At the DFT (r2SCAN) level, an O atom (bonded to 2 In and 2 Zn; 3.76 Å from the defect) at interstitial H (charge -1; as a hydroxyl; nearest metals Ga at 2.4 Å, In at 2.7 Å, In at 2.9 Å, Zn at 2.9 Å and In at 3.1 Å) in amorphous In-Ga-Zn oxide (In:Ga:Zn = 2:1:1) (remark: not checked against measurements; a learned potential made the glass; the structure isn't a minimum in HSE06; it may ionize in a larger cell; metals trap two of the electrons, and in HSE06 such forms are almost never as stable as charge +1; includes a lasting rearrangement of the glass; without the cell's charged background, about 0.2 eV higher per unit of positive charge; with the core hole its sign may differ) shows an initial-state O 1s binding-energy shift (relative to its element's mean in the defect-free film) of 0.19 eV and an initial-state O 1s binding-energy shift (relative to the same atom without the defect) of 0.17 eV.